TaZrCN (P4/mmm) | LDA (remark: without LO-TO splitting) | highest-frequency Γ mode without LO–TO splitting 631 cm^-1